{"formula": "H-doped Ir Σ5 (310)[001] symmetric tilt grain boundary (fcc)", "case": "one solute atom per 0.94 nm²", "xc": "DFT-r2SCAN", "remark": "not checked against measurements", "ΔE_seg,FS from interstitial bulk Ir, minimum-energy site on either fracture surface, negative if bound [eV]": -1.87}
{"formula": "H segregant at the N-terminated Ir(111)/WC-type TaN(0001) coincidence interface", "case": "one solute atom per 1.02 nm², matched at 16:13 surface cells, rotated by 13.9°, TaN strained by 2.7% and 2.7%", "xc": "DFT-r2SCAN", "remark": "not checked against measurements; an idealized interface, with no sites tried inside the TaN; the fracture surfaces are metastable", "interstitial-solute segregation energy to the TaN fracture surface from bulk iridium (negative for favorable segregation) [eV]": -2.34}
{"formula": "B at the coincidence interface of Ir(111) with N-terminated TiN(111)", "case": "one solute atom per 1.02 nm², matched at 16:13 surface cells, rotated by 13.9°, TiN strained by 0.8% and 0.8%", "xc": "DFT-r2SCAN", "remark": "not checked against measurements; an idealized interface, with no sites tried inside the TiN", "surface segregation energy of an interstitial solute from bulk Ir onto the Ir fracture surface (< 0 when bound) [eV]": -2.00}
{"formula": "H impurity at the coincidence interface of (111)-oriented Ir and (0001)-oriented Ti", "case": "one solute atom per 1.02 nm², matched at 16:13 surface cells, rotated by 13.9°, Ti strained by 2.7% and 2.7%", "xc": "DFT-r2SCAN", "remark": "not checked against measurements; an idealized interface, with no sites tried inside the Ti; the interface's composition is only metastable; a lower structure may exist; the conductor would break within itself first", "free-surface segregation energy from an interstitial site in bulk Ir (negative if bound) (solute on the Ti fracture surface) [eV]": -2.23}